Crystal, Space group, System, Functional, Remark, Result
CdCu₂Se₃SnTe, "Cm, No. 8", -, r2SCAN+rVV10, -, formation energy -0.4 eV per atom
KAuCd2, R3m, -, r2SCAN, -, bulk modulus 24 GPa
AgO₈TmW₂(010) surface, "P2/c, No. 13", -, r2SCAN, 4f levels left out, ionization energy 6.4 eV
CsO₉U₃, "P6/mmm, No. 191", -, r2SCAN, -, density 7.06 g/cm³; energy above competing phases -4 meV/atom; cohesive energy 6.53 eV/atom; states at Fermi level 0.96 per eV per atom
sigma-phase Nb₂Pt(201) surface, -, -, r2SCAN, -, surface energy 2.7 J/m²
Ag₂GeMgS₄, "I-4, No. 82", -, r2SCAN, -, shear modulus 16 GPa; Young's modulus 45 GPa
Mo₂O₉Zn₃, "P2₁/m, No. 11", Niᵢ, "the study of a defect (r2SCAN, against HSE06's band edges)", -, "defect's formation energy in mid-gap, under the growth that favours it 1.12 eV; interstitial's formation energy in mid-gap, from its element 0.88 eV"
zinc metagermanate ilmenite(0001) surface, -, slab: large, r2SCAN, -, adsorption energy of H by the try's functional 1.31 eV
Ge₃S₂Te, "P3m1, No. 156", -, HSE06, -, calculated band gap 0.8 eV
CsO₈Sb₃, "C2/c, No. 15", -, r2SCAN, -, density 4.62 g/cm³; energy above competing phases 84 meV/atom; cohesive energy 4.11 eV/atom
MnCo2Al4, R-3m, -, r2SCAN, -, bulk modulus 145 GPa
Au₄Cu₅(100) surface, "I4/mmm, No. 139", -, r2SCAN, -, work function 4.7 eV